DFT results

We ran r2SCAN on KNa4Cu3F12 [Im-3] and found that its states at the Fermi level is 0.76 per eV per atom.
We ran r2SCAN on Cu3MnCr8Se16 [R3m] and found that its bulk modulus is 78 GPa.
When Ag2FeScO4 [P-3m1, trigonal] is calculated with HSE06, the calculated least direct gap is 2.78 eV.
We ran r2SCAN+rVV10 on scandium diiodide [P6_3mc, hexagonal] and found that its states at the Fermi level is 0.77 per eV per atom.
We ran r2SCAN+U on K2VF6 [C2/m] and found that its Curie Weiss temperature is 0.22 K.
When La3Mg7Ga4 [C2/m] is calculated with r2SCAN, the colour CIELAB (L*) is 80, the colour CIELAB (a*) is 1, the colour CIELAB (b*) is -1 and the colour CIELAB (C*) is 1.
When KGdPo2 [R-3m, rhombohedral] is calculated with r2SCAN+rVV10, the electron density of states mass is 1.4 m_e, the effective density of conduction states at 300 K is 4.1e+19 per cm³, the distance to the next conduction band of its spin is 0.01 eV, the hole mass is 0.52 m_e, the hole density of states mass is 0.91 m_e and the effective density of valence states at 300 K is 2.2e+19 per cm³.
We ran r2SCAN+rVV10 on C15H10CsNO4 [P21] and found that its mean Bader basin volume (Cs) is 36.3 Å³, its mean Bader basin volume (C) is 8.9 Å³, its mean Bader basin volume (O) is 17.6 Å³, its mean Bader basin volume (N) is 10.7 Å³ and its mean Bader basin volume (H) is 5.9 Å³.
We ran r2SCAN+rVV10 on Cs2SnTe3 [P-1, triclinic] and found that its nearest neighbours (Sn–Te) is 2.69 Å and its nearest neighbours (Cs–Te) is 3.78 Å.
We ran r2SCAN on PbNb2F11 [Ibam, orthorhombic] and found that its mean Bader basin volume (Pb) is 20.2 Å³, its mean Bader basin volume (Nb) is 9.4 Å³ and its mean Bader basin volume (F) is 14.7 Å³.
When TaSeS [R3m, rhombohedral] is calculated with r2SCAN+rVV10, the resistivity times mean free path along worst axis is 596 ×10⁻¹⁶ Ω m² and the spin polarisation of current is 9 %.
We ran r2SCAN on Ba2Mg3InGe4 [P-4m2, tetragonal] (remark: metallic, and in good metals electrons carry most of the heat) and found that its bulk over shear modulus is 1.60, its longitudinal sound speed is 4.20 km/s, its transverse sound speed is 2.45 km/s, its mean sound speed is 2.72 km/s, its Debye temperature is 276 K and its minimum lattice thermal conductivity is 0.59 W/(m K).